DFT results

formula, system, method, remark, thermochemical threshold at 0 K [eV]
gas-phase dissociative ionization e⁻ + ZnMe(NCO) → ZnMe⁺ + NCO + 2 e⁻, -, r2SCAN-D4//ωB97X-D3(BJ), not checked against measurements, 11.91
electron-impact fragmentation of Fe(CO)3(N2) gas into the anion Fe(CO)3⁻ and the cation N2⁺, -, PBE0-D3(BJ)//ωB97X-D3(BJ), not checked against measurements; a ground state's spin is unsure, 14.83
gas-phase dissociative ionization e⁻ + InH2(iPr) → InH2 + iPr⁺ + 2 e⁻, -, CCSD(T)//ωB97X-D3(BJ), not checked against measurements, 9.77
gas-phase ion-pair formation e⁻ + ScCl2(SMe) → ScCl2⁺ + SMe⁻ + e⁻, -, r2SCAN-D4//ωB97X-D3(BJ), not checked against measurements, 9.00
dissociative electron attachment to gas-phase Os(OH)3 producing Os(OH)2⁻ and OH, -, B2GP-PLYP-D3(BJ)//ωB97X-D3(BJ), not checked against measurements, 1.98
the gas-phase dissociative electron attachment e⁻ + GaF3(C2H4) → GaF2(C2H4)⁻ (as loosely held pieces) + F, -, r2SCAN-D4//ωB97X-D3(BJ), not checked against measurements, 2.79
gas-phase dissociative electron attachment e⁻ + furan → C4H3O (SMILES [c]1ccoc1) + H⁻, -, ωB97M-V//ωB97X-D3(BJ), not checked against measurements, 4.40
the gas-phase dissociative electron attachment e⁻ + AgMe → Ag + CH3⁻, -, PBE0-D3(BJ)//ωB97X-D3(BJ), not checked against measurements, 1.80
gas-phase dissociative ionization e⁻ + AlMe2(AsH3) → AlMe2 + AsH3⁺ + 2 e⁻, -, CCSD(T)//ωB97X-D3(BJ), not checked against measurements, 9.98
gas-phase dissociative ionization e⁻ + CH2OMe → OCH3⁺ (rearranged) + CH2 + 2 e⁻, parent molecule: methoxymethyl radical, PBE0-D3(BJ)//ωB97X-D3(BJ), not checked against measurements, 11.43
the gas-phase dissociative electron attachment e⁻ + Si(OH) → Si + OH⁻, -, B2GP-PLYP-D3(BJ)//ωB97X-D3(BJ), not checked against measurements, 3.28
the gas-phase dissociative electron attachment e⁻ + ZnHCl → ZnCl⁻ + H, -, r2SCAN-D4//ωB97X-D3(BJ), not checked against measurements, 1.29
electron-impact dissociative attachment of CF3CH2CH3 gas forming CH3CHCF3 and H⁻, "parent molecule: 1,1,1-trifluoropropane", r2SCAN-D4//ωB97X-D3(BJ), not checked against measurements, 3.35
gas-phase dissociative electron attachment e⁻ + TMDSO → CH3SiH(O)CH3 + SiHMe2⁻, "parent molecule: 1,1,3,3-tetramethyldisiloxane", PBE0-D3(BJ)//ωB97X-D3(BJ), not checked against measurements, 4.67
gas-phase negative ion formation via e⁻ + Ge(O)H2 → Ge(O)H⁻ + H, -, B2GP-PLYP-D3(BJ)//ωB97X-D3(BJ), not checked against measurements, 0.73
gas-phase ion-pair formation e⁻ + GeEt2 → GeEt⁺ + C2H5⁻ + e⁻, -, B2GP-PLYP-D3(BJ)//ωB97X-D3(BJ), not checked against measurements, 9.68
the gas-phase ion-pair formation e⁻ + YCl2(NEtMe) → YCl(NEtMe)⁺ (rearranged) + Cl⁻ + e⁻, -, r2SCAN-D4//ωB97X-D3(BJ), not checked against measurements, 7.31
the gas-phase ion-pair formation e⁻ + CBr2I → CBr2⁺ + I⁻ + e⁻, -, ωB97M-V//ωB97X-D3(BJ), not checked against measurements, 7.52
gas-phase negative ion formation via e⁻ + AlHCl → AlCl⁻ + H, -, ωB97M-V//ωB97X-D3(BJ), not checked against measurements, 1.33
gas-phase negative ion formation via e⁻ + SbBr3 → SbBr2⁻ + Br, -, PBE0-D3(BJ)//ωB97X-D3(BJ), not checked against measurements; a ground state's spin is unsure, 0.80
gas-phase dissociative electron attachment e⁻ + AuMe(N2) → Au(N2) + CH3⁻, -, CCSD(T)//ωB97X-D3(BJ), "not checked against measurements; a ligand is only loosely held, with no true bond", 3.15
the gas-phase dissociative ionization e⁻ + GaMe(NH3) → GaMe⁺ + NH3 + 2 e⁻, -, B2GP-PLYP-D3(BJ)//ωB97X-D3(BJ), not checked against measurements, 8.07
the gas-phase dissociative ionization e⁻ + TaH5 → TaH4⁺ + H + 2 e⁻, -, r2SCAN-D4//ωB97X-D3(BJ), not checked against measurements, 10.58
electron-impact dissociative attachment of InHF gas forming InH and F⁻, -, PBE0-D3(BJ)//ωB97X-D3(BJ), not checked against measurements, 0.34